DFT results

1. WMoP2As2 in Cm, neutral molybdenum vacancy (V_Mo), 36-atom host supercell, chemical potentials taken from the elemental phases: DFT-PBEsol E_form 2.8 eV
2. ordered Zr0.5Ti0.5S2 in P-3m1, neutral interstitial sulfur (S_i), referenced to the elemental phases, 24 atoms per supercell, biaxial ε_∥ = +1% in (0001): PBE+D3(BJ) E_form 0.9 eV